Calculated properties

SCAN run on rhombohedral Ta2Co3Ir (space group No. 166) (remark: doubtful: it includes the strain energy of another functional's geometry) finished: formation energy per atom = -0.32 eV per atom
DFT-HSE06 run on tetragonal CsK3S2 (space group No. 115) finished: formation energy per atom = -1.09 eV per atom
DFT-r2SCAN run on rhombohedral CaBi2SiO6 (space group No. 146) finished: formation energy per atom = -2.14 eV per atom
r2SCAN+rVV10 run on NiFe (space group P42/mmc), started as Pmmm (remark: doubtful: it includes the strain energy of another functional's geometry) finished: formation energy per atom = -0.09 eV per atom
PET-OMat-S (machine-learned potential) run on hexagonal La3Ag3Si2Ge (space group No. 189) finished: formation energy per atom = -0.56 eV per atom
rev-vdW-DF2 run on trigonal Nb2Pt3S6Se4 (space group No. 156) finished: formation energy per atom = -0.64 eV per atom
optPBE-vdW run on tetragonal Mg2SnTe4 (space group No. 121) finished: formation energy per atom = -0.56 eV per atom
MS0 run on monoclinic Y3In4Al2 (space group No. 12) (remark: doubtful: it includes the strain energy of another functional's geometry) finished: formation energy per atom = -0.55 eV per atom
r2SCAN+D3(BJ) run on monoclinic C9H4IN3S2 (space group No. 14) finished: formation energy per atom = 0.09 eV per atom
r2SCAN+rVV10 run on rhombohedral PtPd2Ge4 (space group No. 166) finished: formation energy per atom = -0.29 eV per atom
DFT-PBEsol run on cubic HfZr3Co4Pt4In4 (space group No. 215) finished: formation energy per atom = -0.53 eV per atom
MACE-MPA-0+D3(BJ) (machine-learned potential) run on orthorhombic Cs3ReO4 (space group No. 44) finished: formation energy per atom = -1.78 eV per atom
PBE+U run on orthorhombic Cs2Co2Si2O7 (space group No. 34) finished: formation energy per atom = -2.37 eV per atom
AM05 run on tetragonal MgRuNi2C (space group No. 123) finished: formation energy per atom = -0.11 eV per atom
SCAN run on trigonal Ca2SnTe3 (space group No. 164) (remark: doubtful: it includes the strain energy of another functional's geometry) finished: formation energy per atom = -1.26 eV per atom
r2SCAN+D3(BJ) run on rhombohedral KCuF6 (space group No. 148) (remark: doubtful: it includes the strain energy of another functional's geometry) finished: formation energy per atom = -1.55 eV per atom